Calculated properties

| compound | space group | method | shortest distance from Tl to its first shell of neighbours [Å] | longest distance from Tl to its first shell of neighbours [Å] |
|---|---|---|---|---|
| Tl2Pb2S3 | C2/m | r2SCAN+rVV10 | 2.906 | 3.266 |